formula & space group & case & theory & remark & result \\
\hline
amorphous InGaZnO4 & - & O atom (bonded to 3 In and 1 Ga; 2.86 Å from the defect) at interstitial H (charge +1; as a hydroxyl; nearest metals Ga at 2.5 Å, Zn at 2.5 Å, Zn at 2.7 Å, Ga at 2.8 Å and Ga at 3.0 Å) & LAK on r2SCAN geometries & such values missed their lab check; a learned potential made the glass; includes a lasting rearrangement of the glass & C_Q (e²qQ/h) of ¹⁷O 1.48 MHz \\
gaseous WO2I2⁻ & - & doublet, anion of: diiododioxotungsten & ωB97X-D3(BJ) & - & q_Hirshfeld(W) 0.43 e; Hirshfeld net atomic charge on each oxygen -0.42 e; Hirshfeld net atomic charge on each iodine -0.30 e; Hirshfeld spin density on W 0.77; Hirshfeld spin density on each oxygen atom 0.02; Hirshfeld spin density on each iodine atom 0.10 \\
the reaction AlCpCl* → AlCl* + (Cp)* on Al-terminated θ-CuAl2(001) & - & - & harmonic transition-state theory on optB88-vdW//rev-vdW-DF2 & the same calculation in rev-vdW-DF2 missed its lab check on barriers; no saddle was found on the path & log10 of the forward rate coefficient in s⁻¹ at 200 °C 11.2; log10 of the forward rate coefficient in s⁻¹ at 300 °C 11.4; log10 of the forward rate coefficient in s⁻¹ at 400 °C 11.5; log10 of the site-normalized backward rate constant in s⁻¹ at unit coverages, 300 °C 11.9 \\
elementary step CH2CHCHCH2* + O* → CH2CHCHCH* + OH* on Ru(10-11) & - & - & rev-vdW-DF2 & not checked against measurements & energy change of the surface reaction, each species adsorbed on its own 0.25 eV \\
the aqueous equilibrium [Hf(OH)4(H2O)2] + Br⁻ + H⁺ ⇌ [HfBr(OH)3(H2O)2] + H2O & - & - & DLPNO-CCSD(T)/CBS//B3LYP-D4 plus ωB97M-V/SMD solvation with no outer waters and a literature proton hydration energy & not checked against measurements, and ωB97M-V/SMD's mean absolute error on binding constants is 8.1 log units & log K value for the reaction at 25 °C 8.2 \\
amorphous SiO2 with 4.1 OH groups/nm² & - & F atom (in FXe; bonded to Xe) of reacted XeF2 (split into FXe (on O) and F (on Si)), adsorbed at a surface density of 0.69 × 10¹⁴ per cm² & r2SCAN+rVV10 & one small patch, and a learned potential made the glass; the surface is metastable, as it has a lower form; other products may be lower & bonded F–Xe distance 2.00 Å; height above the topmost non-hydrogen atom of the adsorbate-free surface 3.3 Å \\
amorphous In-Zn-O with In:Zn = 2:1 & - & Zn atom (bonded to 4 O at 1.95 to 2.05 Å) (the lower in coupling of 2 such), non-defective cell, melt-quench realization 1 & r2SCAN & such values missed their lab check; a learned potential made the glass & QCC C_Q for Zn-67 17.0 MHz; EFG tensor asymmetry 0.77 \\
monoclinic HfO2 & P21/c & interstitial F next to interstitial H, charge +1, C1 symmetry, local vibrational mode: the 3rd highest of 3, a bend or wag of H across its bond to O & PBEsol at r2SCAN's lattice & may lie within the host's longitudinal optical band & harm. freq. 832 cm^-1 \\
single Ru atom on Se-deficient freestanding monolayer 1T-HfSe2, one Se atom removed from the top surface & - & at the energy maximum along the penetration reaction coordinate & r2SCAN+rVV10 & - & h above the central plane of the sheet 0.07 Å; Bader charge of Ru -0.56 e; Hirshfeld spin population of Ru, N↑ − N↓ 0.00 μ_B; net spin magnetization 0 μ_B; shortest Ru-Hf distance 2.49 Å; shortest Ru-Se distance 2.59 Å \\
isolated neutral Cl–Lu atom pair & - & lowest state found, positive when the dipole vector (− to +) points toward Lu & scalar-relativistic r2SCAN & - & dipole moment at R = 1.3 Å -0.03 D; dipole moment at R = 1.4 Å 0.55 D; dipole moment at R = 1.5 Å 0.77 D; dipole moment at R = 1.6 Å 0.79 D; dipole moment at R = 1.8 Å 0.74 D; dipole moment at R = 2 Å 1.01 D \\
gas-phase reaction SbI3 → SbI2 + I & - & - & r2SCAN-D4//PBE0-D3(BJ) & - & BDE at 298 K 196.9 kJ mol⁻¹ \\
amorphous Si2N2O with 1.7 NH2, 3.4 OH and 3.4 NH per nm² & - & reaction O-H* + HfCp(NMe2)3 → O-Hf(NMe2)3* + CpH (HfCp(NMe2)3 = (cyclopentadienyl)tris(dimethylamido)hafnium), 1.18 nm² cell & rev-vdW-DF2//r2SCAN+rVV10 & not checked against measurements; its edge-sharing tetrahedra may be unusually reactive; one patch of a glass that a learned potential made; the gaseous product is hardly bound there; the slab has a lower form & adsorbed-product state energy with respect to the isolated reactants -0.36 eV \\
clean NiAl(110) slab & - & Ni atom (bonded to 4 C, and to 2 Ni and 2 Al of the surface) of intact adsorbed Ni(CO)4, adsorbed at a surface density of 1.08 × 10¹⁴ per cm² & RPBE ΔSCF on r2SCAN+rVV10 geometries & its lab check passed, but had no case like this; partly dissociated, with a bond stretched by over 18%; at best metastable, as a reacted form is lower; less sure for a transition metal in a compound & Ni 2p3/2 BE (vs. EF, one-point calibration to experiment) 854.15 eV; Ni 2p3/2 chemical shift referenced to the substrate's own Ni 2p3/2 line 1.28 eV \\
diamond cubic Si & Fd-3m & Ag on Si's site, charge -1, spin 1, about C3v symmetry, nucleus: Si with 4 Si at 2.35 to 2.36 Å, 3.85 Å from the atom with the most spin, mean of 6 alike & PBEsol on HSE06 geometries & the ground state is unsure & spin-up minus spin-down electron count in the atom's Voronoi cell 0.039 electrons \\
alpha-Al2O3 & - & Pd_Al center, total spin moment of 1 μB in the -2 charge state and 0 μB in the -3 charge state & HISS + one-dimensional multiphonon theory with HSE06 coupling & other routes probably dominate; such values missed their lab check badly, and real capture can be far faster & σn(T = 300 K) for direct multiphonon capture of an electron at a defect of charge -2 2.9e-21 cm² \\
perovskite BaTiO3 with 2 Y for Ba and 1 Ba vacancy in 8 formula units & - & lowest arrangement found, stress-free, space group P4mm, pseudocubic axes a ≤ b ≤ c & PBEsol on r2SCAN+rVV10 geometries & not checked against measurements; functionals give different forms of the perovskite cell & mean Born dynamical charge of barium in the a direction 2.69 e; site-averaged b-axis Born effective charge of barium 2.69 e; site-averaged BEC of Ba along c 2.99 e; mean Born dynamical charge of yttrium in the a direction 3.94 e; site-averaged b-axis Born effective charge of yttrium 3.94 e; site-averaged BEC of Y along c 3.94 e \\